YMo2SbO9 (C2/c)
functional: DFT (r2SCAN)
strongest infrared line: 897 cm-1
strongest infrared line's intensity: 1745 km/mol
total infrared intensity: 11439 km/mol
highest polar longitudinal frequency: 996 cm-1

In2AlAsSe3 (Cm)
functional: r²SCAN+rVV10 and r²SCAN
strongest infrared line: 328 cm-1
strongest infrared line's intensity: 311 km/mol
total infrared intensity: 1633 km/mol
highest polar longitudinal frequency: 429 cm-1

boron subarsenide (B6As)
functional: DFT (r2SCAN)
strongest infrared line: 981 cm-1
strongest infrared line's intensity: 121 km/mol
total infrared intensity: 340 km/mol
highest polar longitudinal frequency: 984 cm-1

NaTbSe2 (R-3m)
functional: r²SCAN+rVV10 and r²SCAN
strongest infrared line: 147 cm-1
strongest infrared line's intensity: 522 km/mol
total infrared intensity: 908 km/mol
highest polar longitudinal frequency: 224 cm-1

ZnRh2O4 spinel
functional: DFT (r2SCAN)
strongest infrared line: 530 cm-1
strongest infrared line's intensity: 3577 km/mol
total infrared intensity: 3763 km/mol
highest polar longitudinal frequency: 626 cm-1

SnNb2O6 (C2/c)
functional: DFT (r2SCAN)
strongest infrared line: 499 cm-1
strongest infrared line's intensity: 3413 km/mol
total infrared intensity: 17807 km/mol
highest polar longitudinal frequency: 902 cm-1

Ca4SnTe5 (I4/mmm)
functional: r²SCAN+rVV10 and r²SCAN
strongest infrared line: 10 cm-1
strongest infrared line's intensity: 1454 km/mol
total infrared intensity: 3898 km/mol
highest polar longitudinal frequency: 215 cm-1

Ba2MnS3 (Pnma)
functional: r²SCAN+rVV10 and HSE06
strongest infrared line: 185 cm-1
strongest infrared line's intensity: 390 km/mol
total infrared intensity: 1972 km/mol
highest polar longitudinal frequency: 325 cm-1

ZnGa2Te2Se2 (C2)
functional: r²SCAN+rVV10 and r²SCAN
strongest infrared line: 225 cm-1
strongest infrared line's intensity: 268 km/mol
total infrared intensity: 1245 km/mol
highest polar longitudinal frequency: 252 cm-1

cryolite-type Na3MnF6
functional: r²SCAN+U and HSE06
strongest infrared line: 539 cm-1
strongest infrared line's intensity: 381 km/mol
total infrared intensity: 1977 km/mol
highest polar longitudinal frequency: 640 cm-1

Mg3MnO2(BO3)2 (C2/m)
functional: r²SCAN+U and HSE06
strongest infrared line: 1432 cm-1
strongest infrared line's intensity: 2171 km/mol
total infrared intensity: 11128 km/mol
highest polar longitudinal frequency: 1519 cm-1

melilite-type Gd2Be2GeO7
functional: r²SCAN and HSE06
strongest infrared line: 902 cm-1
strongest infrared line's intensity: 1329 km/mol
total infrared intensity: 9067 km/mol
highest polar longitudinal frequency: 1019 cm-1

AgAlSi3O8 (P-1)
functional: DFT (r2SCAN)
strongest infrared line: 977 cm-1
strongest infrared line's intensity: 1446 km/mol
total infrared intensity: 9391 km/mol
highest polar longitudinal frequency: 1220 cm-1

Cs2SiAs2 (Ibam)
functional: r²SCAN+rVV10 and r²SCAN
strongest infrared line: 344 cm-1
strongest infrared line's intensity: 794 km/mol
total infrared intensity: 1070 km/mol
highest polar longitudinal frequency: 395 cm-1

GaO (Immm)
functional: DFT (r2SCAN)
strongest infrared line: 211 cm-1
strongest infrared line's intensity: 570 km/mol
total infrared intensity: 1363 km/mol
highest polar longitudinal frequency: 616 cm-1

Ta3AsP6O24 (R3)
functional: DFT (r2SCAN)
strongest infrared line: 932 cm-1
strongest infrared line's intensity: 12891 km/mol
total infrared intensity: 50750 km/mol
highest polar longitudinal frequency: 1259 cm-1